DFT results

clean monoclinic HfO$_{2}$(001) slab, O atom (bonded to C, and to 2 Hf of the surface) of intact adsorbed Mo(CO)6, coverage 0.95 per nm² by r2SCAN ΔSCF on r2SCAN+rVV10 geometries (remark: its lab check passed, but had no case like this; the surface is metastable, as it has a lower form; a bond of the surface opens) -> E$_{B}$(O 1s) (adsorbate-free surface E$_{vac}$ = 0, calibrated to one experimental line) 537.32 eV, O 1s CLS relative to the substrate component 1.27 eV, O 1s CLS in the initial-state approximation, relative to the substrate peak 1.00 eV, relaxation contribution to the O 1s chemical shift with respect to the substrate peak 0.27 eV
N-atom adlayer on NiSi(010) (Ni/Si-terminated), axes b < a < c, 5.2 N atoms/nm² by RPBE on rescaled rev-vdW-DF2 geometries (remark: the same calculation in rev-vdW-DF2 missed its lab check on pure metals) -> average adsorption energy per N atom relative to NH$_{3}$(g) − 3/2 H$_{2}$(g), negative if exothermic 0.23 eV
reaction SiH$_{3}$CH$_{3}$* → SiH$_{2}$CH$_{3}$* + H* on Ni-terminated δ-Ni$_{2}$Si(100) (axes b < a < c) precovered with 5.7 Cl per nm², 1.05 nm² cell by RPBE//rev-vdW-DF2 (remark: the saddle is mainly another motion than the bond's breaking) -> E$_{a}$ from the adsorbed reactant 0.51 eV, transition-state energy relative to the gas-phase reactant -0.02 eV, ΔE$_{TS}$ relative to the clean surface (gas-phase reference for both) 0.85 eV
Ag-doped Σ3 (112)[1-10] symmetric tilt grain boundary of fcc Ir, substituting for Ir, 2.76 solute atoms per nm² by PBEsol + spin-orbit coupling + Landauer transport (remark: the same calculation in r2SCAN missed its lab check on pure metals' clean boundaries; may not be converged) -> additional specific resistance due to the solute 0.085 fΩ m², specific resistance 0.686 fΩ m², R̄ 56.6 %, conductance per area from the Landauer formula 0.8246 ×10¹⁵ S/m²
third intermediate in the aqueous cleavage of the Si-O bond of Si-OH at a corner of the cube Si8O12, whose other corners bear H (a cluster model of SiO2) by water, 3 further explicit waters, in pure water, associative path; at this point: adduct by B3LYP-D4/C-PCM -> distance between the central Si and the leaving O 1.960 Å
Ge (Fd-3m), ordered alloy with S on 1 of 16 Ge sites, neutral Ge15S cell of symmetry R3m, in tension along [111], other stresses relaxed by GGA-PBEsol -> true stress at 15% elongation 9.61 GPa, true stress at 17.5% elongation 9.91 GPa, true stress at 20% elongation 10.0 GPa, true stress at 20.7% elongation 9.97 GPa, true stress at 21.2% elongation 9.93 GPa, true stress at 22.5% elongation 9.63 GPa
amorphous multicomponent oxide with In, Ga and Zn cations in a mole ratio of 1:4:1, O atom (bonded to 3 Ga; 2.83 Å from the defect) at an O vacancy holding one H (charge +1; as H on metal; the missing O was bonded to 1 In, 2 Ga and 1 Zn; nearest metals Ga at 1.8 Å, Zn at 2.1 Å, Ga at 2.3 Å, In at 2.4 Å and Ga at 3.5 Å) by r²SCAN (remark: such values missed their lab check; a learned potential made the glass) -> C_Q(¹⁷O) 4.97 MHz, asymmetry parameter of the nuclear quadrupole interaction 0.40
intermediate in the aqueous cleavage of the Si-C bond of SiF3-CH2OH (a cluster model of a low-k film, as made or after a plasma) by acid hydrolysis with H3O⁺, 3 further explicit waters, etchant at 1 mol/L, associative path; at this point: adduct by B3LYP-D4/C-PCM -> distance between the central Si and the leaving C 1.891 Å, new Si–O bond length 1.696 Å, bond angle between the newly attached and departing groups 123 deg
antipolar orthorhombic (Pbca) ZrO$_{2}$ co-doped with 6.25 cat.% La and 6.25 cat.% Nb, clamped to the polar phase's (001) plane at -2% biaxial strain, in its own lowest orientation, one quasi-random Zr28La2Nb2O64 cell by r²SCAN (remark: not checked against measurements) -> calculated bandgap (counting any defect levels) 3.5 eV
hexagonal gallium(III) nitride, manganese–oxygen complex (Mn$_{\mathrm{Ga}}$–O$_{\mathrm{N}}$), charge 0, spin 5/2, about Cs symmetry, nucleus: Ga with 4 N at 1.90 to 1.96 Å, 3.2 Å from the atom with the most spin by PBEsol on HSE06 geometries -> ⁶⁹Ga nuclear quadrupole coupling eQV_zz/h -10.3 MHz, Voronoi atomic spin population ρ 0.013 electrons
bare CoSi2(111), ending in a Si-Co-Si trilayer, ordered monolayer of the thiol C8H18S (R-SH → RS* + ½ H2, R = octyl), 4.1 molecules per nm², 2 per cell by BEEF-vdW on rev-vdW-DF2 geometries (remark: this kind of calculation missed its lab check; such changes were mostly too negative) -> overlayer-induced change in work function ΔW -1.74 eV
CHOH* dissociation to HCO* + H* over ε-TaN(10-11) with N termination by rev-vdW-DF2 -> oxygen-hydrogen distance in the activated complex (bond being broken) 1.17 Å, modulus of the imaginary harmonic frequency of the transition structure on a rigid slab 1064 1/cm, net atomic Bader charges summed over the adsorbate in the transition state -0.89 e, zero-point vibrational energy correction to the forward reaction barrier -0.14 eV
V_N–H pair near the Al$_{2}$O$_{3}$/GaN(0001) heterointerface, 0.9 Å into the GaN from interface 2, the N face, (000-1), of GaN against Al2O3 by TASK (remark: one site in one model; shallow levels aren't counted; the passivant doesn't stay bonded at the defect) -> stable charge state at the VBM of GaN 4 e, stable charge state for the Fermi level at the GaN conduction band minimum 0.00 e
NbC (Fm-3m), Mn migration by the vacancy mechanism, on C's site, paired with a vacancy of C by PBEsol on r2SCAN geometries (remark: not checked against measurements; the ideal crystal is unstable in this method) -> solute–vacancy binding energy (positive = attractive) 0.24 eV
gallium zinc oxide (amorphous, 1 Ga per 5 Zn), O atom (of a hydroxyl; neighbours Ga at 1.93 Å (which has 4 O), Zn at 2.07 Å (4 O), Zn at 2.31 Å (5 O); H at 0.969 Å; 0.97 Å from the defect) at interstitial H (charge +1; as a hydroxyl; nearest metals Ga at 2.5 Å, Zn at 2.6 Å, Zn at 2.9 Å, Zn at 2.9 Å and Zn at 3.0 Å) by r2SCAN with half a core hole (remark: such values missed their lab check; a learned potential made the glass) -> O K-edge NEXAFS onset shift referenced to the same atom without the defect 2.47 eV, change in oxygen K-edge X-ray absorption centroid energy from that of the same atom without the defect 1.44 eV
cubic copper (Fm-3m), vacancy-assisted beryllium migration, on Cu's site, paired with a vacancy of Cu by r²SCAN (remark: not checked against measurements) -> 3D migration barrier 0.65 eV, maximum saddle-point energy of the dopant-moving jumps, with the lowest dopant–vacancy pair as zero 0.64 eV, solute–vacancy binding energy (positive = attractive) 0.03 eV
amorphous multicomponent oxide with In, Ga and Zn cations in a mole ratio of 2:1:2, Ga atom (with a share of the trapped electrons; neighbours O at 1.91, 1.96 and 2.01 Å; nearest metal In at 2.78 Å; 1.56 Å from the defect) at an O vacancy with one H 2.2 Å away (charge -1; as H on metal; the missing O was bonded to 3 In and 1 Ga; the metals nearest to the vacant site are Ga at 1.6 Å, In at 2.2 Å, In at 2.5 Å, In at 2.5 Å and Ga at 3.4 Å) by LAK on r2SCAN geometries (remark: such values missed their lab check; a learned potential made the glass; it may ionize in a larger cell; metals trap two of the electrons, and in HSE06 such forms are almost never as stable as charge +1) -> gallium-71 quadrupolar coupling C_Q -25.9 MHz, asymmetry parameter of the nuclear quadrupole interaction 0.20
gallium zinc oxide (amorphous, 2 Ga per 1 Zn), O atom (bonded to 2 Ga and 1 Zn; 3.90 Å from the defect) at interstitial H (charge -1; as a hydroxyl; nearest metals Ga at 2.4 Å, Zn at 2.4 Å, Zn at 2.5 Å, Ga at 3.0 Å and Ga at 3.4 Å) by r²SCAN (remark: such values missed their lab check; a learned potential made the glass; metals trap two of the electrons; includes a lasting rearrangement of the glass) -> C_Q(¹⁷O) 6.06 MHz, asymmetry parameter of the nuclear quadrupole interaction 0.18
the gas-phase dissociative ionization e⁻ + MoCl5(NiPr2) → MoCl5 + NiPr2⁺ (rearranged) + 2 e⁻ by B2GP-PLYP-D3(BJ)//ωB97X-D3(BJ) (remark: not checked against measurements) -> thermochemical threshold at 0 K 5.77 eV
clean Mo(110), band of the C-O stretch of O bonded to C and three Mo (one mode per cell) at the reacting site after the step W(CO)6 → W(CO)5* + CO*, 1.1 nm² cell by GGA-PBEsol (remark: not checked against measurements; the product may have lower forms) -> surface-normal component of the infrared intensity per cell 0.2 km/mol
low-quartz SiO$_{2}$ (0001) surface covered with geminal silanols at 9.7 OH groups per nm², etch step (*O)2SiCl2 + HCl(g) → (*O)SiCl3 + *OH (HCl breaking the Si-O back bond), 1.44 nm² cell by r2SCAN+rVV10 -> equilibrium length of the product's new Si-Cl bond 2.04 Å, equilibrium length of the product's new O-H bond 0.97 Å
zinc-blende ZnS, sodium interstitial (Na$_{\mathrm{i}}$) by HSE06 + a hydrogenic model with r2SCAN's band mass (remark: a lower state may be missing; the host's gap may be too narrow; this method missed its lab check) -> trap level E$_{t}$ − E$_{v}$ (0/+) 3.34 eV, trap depth E$_{c}$ − E$_{t}$ (0/+) 0.04 eV
amorphous In-Zn oxide (In:Zn = 1:3), O atom (bonded to 1 In and 3 Zn; 3.81 Å from the defect) at an O vacancy holding two H (charge +2; as one H on metal and a hydroxyl; the missing O was bonded to 3 In and 1 Zn; nearest metals Zn at 1.7 Å, In at 2.0 Å, In at 2.6 Å, In at 3.0 Å and In at 3.6 Å) by LAK on r2SCAN geometries (remark: such values missed their lab check; a learned potential made the glass; the sign means little, as η is near 1) -> C_Q(¹⁷O) -1.49 MHz
β-Si$_{3}$N$_{4}$ (0001) with surface densities of 6.0 nm⁻² for NH$_{2}$ and 6.0 nm⁻² for NH, O atom (in a molecule with no bond to the surface; bonded to C; accepting an H bond from N) of intact adsorbed EtCOOH, coverage 0.67 per nm² by PBEsol ΔSCF on r2SCAN+rVV10 geometries (remark: its lab check passed, but had no case like this) -> E$_{B}$(O 1s) (adsorbate-free surface E$_{vac}$ = 0, calibrated to one experimental line) 535.72 eV
hydroxylated hexagonal La$_{2}$O$_{3}$(0001) (10.0 OH/nm²), surface O atom (bonded to H and 2 La; accepting an H bond from O, donating an H bond to O; 0.4 Å below the adsorbate-free surface's top heavy atom) beside the adsorbed product of the step OH* + H2O2 → OOH* + H2O, coverage 0.83 per nm² by r2SCAN on r2SCAN+rVV10 geometries (remark: one of several forms of this termination; the surface is metastable, as it has a lower form; the product may have lower forms; a little less sure, as it converged slowly) -> Q$_{Bader}$ of O (final state, incl. core-hole charge) -0.86 e
hexagonal boron nitride, boron–boron complex (B$_{\mathrm{N}}$–B$_{\mathrm{N}}$), at the measured lattice, charge -1, spin 1/2, about Cs symmetry by DD-PBE0 on HSE06 geometries -> summed spin population Σρ(B) 0.88 electrons, summed spin population Σρ(N) 0.12 electrons
cubic trinickel silicide (Pm-3m), manganese dopant on a silicon site (Mn$_{\mathrm{Si}}$), rich limits set by the pure elements or spontaneous vacancies, ignoring other compounds by PBEsol on r2SCAN geometries (remark: not checked against measurements) -> dissolution energy of Mn from bulk Mn (Ni-rich) 0.12 eV, dissolution energy of Mn from bulk Mn (Si-rich) 2.24 eV
trigonal diniobium nitride (P-31m), beryllium dopant on a niobium site (Be$_{\mathrm{Nb}}$) by RPBE on r2SCAN geometries (remark: not checked against measurements) -> dissolution energy of Be with elemental bulk Be and Nb as reference states 2.19 eV
amorphous multicomponent oxide with In, Ga and Zn cations in a mole ratio of 2:3:1, O atom (bonded to 1 In and 2 Ga; 3.55 Å from the defect) at an O vacancy (charge 0; the missing O was bonded to 1 In and 2 Ga; nearest metals Ga at 1.6 Å, In at 1.7 Å, Ga at 2.2 Å, Zn at 2.9 Å and In at 3.1 Å) by r²SCAN (remark: not checked against measurements; a learned potential made the glass; with the core hole its sign may differ) -> O 1s binding energy shift without final-state effects, relative to the O average in the defect-free film 0.34 eV, initial-state ΔBE(O 1s) vs. the same atom without the defect -0.28 eV
zinc-blende indium(III) phosphide, germanium dopant on a phosphorus site (Ge$_{\mathrm{P}}$), net spin 1 μB at charge 0 and 0 μB at charge -1 by HSE (remark: such values missed their lab check) -> ħω_eff, charge state q = 0, along the 0/-1 configuration coordinate 13 meV, Franck–Condon relaxation energy in charge state -1 after a vertical transition from charge state 0 0.22 eV, electron–phonon coupling strength (Huang–Rhys factor) in charge state -1, from the geometry of charge state 0 12, ħω_eff, charge state q = -1, along the 0/-1 configuration coordinate 18 meV, FWHM at 0 K of the luminescence from electron capture by a centre of charge 0 0.17 eV
the aqueous cleavage of the Si-O bond of Si(OSiH3)F2-OSiH3 (a cluster model of SiO2) by water, 2 further explicit waters, in pure water, associative path by LC-ωPBE-D3(BJ)/SMD//B3LYP-D4 (remark: this method missed its lab check) -> G(product complex) − G(separated reactants) at 25 °C 31.6 kJ mol⁻¹
Si(100)-(2×1), with one H on each dimer atom, surface Si atom (bonded to 3 Si, and to Sb of the adsorbate; level with the adsorbate-free surface's top heavy atom) beside the adsorbed product of the step Si-H* + SbCl3 → Si-SbCl2* + HCl, coverage 0.85 per nm² by r2SCAN ΔSCF on r2SCAN+rVV10 geometries (remark: its lab check passed, but had no case like this; the product may have lower forms; less sure, as electrons probably drifted into a level that the hole pulls down) -> E$_{B}$(Si 2p3/2) (adsorbate-free surface E$_{vac}$ = 0, calibrated to one experimental line) 104.09 eV, Si 2p3/2 CLS relative to the substrate component 0.24 eV, relaxation contribution to the Si 2p3/2 chemical shift with respect to the substrate peak 0.03 eV